DFT results

r²SCAN+D3(BJ) gives C28H32CdO9 [C2] (at 3 GPa) (remark: doubtful) a distance from cadmium to the furthest atom in its first coordination sphere of 2.742 Å.